Computed values

r2SCAN (VASP, on a learned potential's structure, cutoff ev: 450, mesh ang: 32) gives the Cu Σ13(320) grain boundary an E<sub>GB</sub> of 0.841 J/m2.
DFT-r2SCAN gives the Mo Σ13(320) grain boundary an E<sub>GB</sub> of 1.956 J/m2, an excess free volume of 0.224 Å and a specific resistance AR of 0.661 fΩ m².